[RPBE] Si substituting for Ni at the coincidence interface of Si-terminated NiSi2(111) with Ta-terminated WC-type TaN(0001), one antisite atom per 0.88 nm², matched at 7:12 surface cells, rotated by 10.9°, TaN strained by -1% and -1% (remark: the same calculation in r2SCAN missed its lab check; an idealized interface, with no sites tried inside the TaN; the conductor would break within itself first): Rice–Wang change in the work of separation per antisite atom on the TaN fracture surface (negative if embrittling) = -0.28 eV
[RPBE] Si replacing Mo at the coincidence heterointerface of the tetragonal polymorph of MoSi2, (110) face, and the Ti-terminated (111) face of TiN, 4:9 surface-cell coincidence at 0.1° rotation, TiN strained by 0.9% and 0.6%, one antisite atom per 0.71 nm² (remark: the same calculation in r2SCAN missed its lab check; an idealized interface, with no sites tried inside the TiN; the conductor would break within itself first): Rice–Wang change in the work of separation per antisite atom on the TiN fracture surface (negative if embrittling) = -0.59 eV
[r2SCAN] substitutional Si_Ti at the coincidence-site interface of C54-structure TiSi2(001) with wurtzite-structure AlN(000-1) terminated by N, one antisite atom in 0.79 nm², cells matched 4:9 at the surfaces, in-plane twist 0.1°, AlN strains 2.5% and 1.9%, abc setting ordered shortest to longest (remark: this method missed its lab check; an idealized interface, with no sites tried inside the AlN; the fracture surfaces are metastable; may depend strongly on the coverage; the conductor would break within itself first; includes a transfer of charge that parted faces wouldn't have): Rice–Wang change in the work of separation per antisite atom on the AlN fracture surface (negative if embrittling) = -3.89 eV, change in work of separation normalized by interface area, antisite atom on the AlN fracture surface = -0.79 J/m2